We ran PBE+U on AgAuNi2F6 (Cmcm) and found that its formation enthalpy is -1.70 eV/atom.
When K2PbCuI6 (Fm-3m) is calculated with SevenNet-0 (machine-learned potential), the softest optical mode frequency at q = 0 (negative if unstable) is -29.21 cm^-1.
When ZrCo6Ge3Si3 (P-6m2) (+1% biaxial strain in the (0001) plane) is calculated with GGA-PBEsol, the E_strain is 2.851 meV/atom and the mean biaxial stress (tension positive) is 3.646 GPa.
We ran PET-MAD-S 1.6 (machine-learned potential) on Ga (Fm-3m) and found that its G_VRH is 1.39 GPa, its polycrystalline Young's modulus (Hill) is 4.13 GPa and its Voigt-Reuss-Hill Poisson ratio ν_VRH is 0.485. Experimentally, Ga (Cmce) has a Poisson's ratio of 0.235. Experimentally, Ga (pseudotetragonal, Cmce) has a shear modulus of 37.5 GPa (273 K) and a Young's modulus of 92.6 GPa (273 K).
We ran LAK on TaNbN2 (P-6) (-1.5% biaxial strain in the (0001) plane) and found that its electronic density of states near the Fermi level (within about 0.4 eV) is 0.103 states/eV per atom.
When argutite (germanium dioxide) (15 GPa) is calculated with GGA-PBE (remark: without LO-TO splitting), the ω_max(Γ) is 867 cm^-1. Experiment gives GeO2 (rutile, P42/mnm) at ambient pressure a highest zone-centre phonon of 870 cm⁻¹ (B2g Raman).
When hexagonal CoCu intermetallic (No. 194) is calculated with EAM (force field) (remark: without LO-TO splitting), the ω_max(Γ) is 288 cm^-1.
When trigonal CNbPbSn (No. 156) is calculated with GGA-PBEsol, the formation enthalpy is 0.69 eV/atom.
We ran vdW-DF-cx on rhombohedral AlCNbSi (No. 160) (remark: doubtful: it includes the strain energy of another functional's geometry) and found that its formation enthalpy is -0.25 eV/atom.
We ran r²SCAN+rVV10 on SnSiTe (P4/nmm) (+2.4% biaxial strain in the (001) plane, other dimensions held) and found that its calculated band gap is 0.00 eV.
When monoclinic MoSSe3W (No. 8) (ε_biax = -2.4% in the (100) plane, all other strains zero) is calculated with PET-OMat-S+D3(BJ) (machine-learned potential), the E_strain is 17.12 meV/atom and the mean biaxial stress (tension positive) is -6.212 GPa.
When Cd3HgSTe3 (Ima2) is calculated with MACE-MPA-0 (machine-learned potential), the formation enthalpy is -0.42 eV/atom.
When trigonal TaWMoN3 (tantalum tungsten molybdenum nitride) (No. 156) (ε_biax = +2% in the (0001) plane, all other strains zero) is calculated with GGA-PBE, the electronic density of states near the Fermi level (within about 0.2 eV) is 0.513 states/eV per atom, the E_strain is 18.93 meV/atom and the mean biaxial stress (tension positive) is 14.05 GPa.
We ran PBE+D3 on a 2D slab of Sb2SeTe2 (isotropic in-plane strain of +3%) (remark: doubtful) and found that its ionisation energy is 5.69 eV.
When AlB4N5 (R3m) (+1% biaxial strain in the (10-10) plane) is calculated with GGA-PBEsol, the effective mass of electrons is 0.50 m₀.
We ran PBE+D3(BJ) on TiSSe (P63mc) (on the lattice of MoSSe) and found that its electronic density of states near the Fermi level (within about 0.2 eV) is 0.397 states/eV per atom.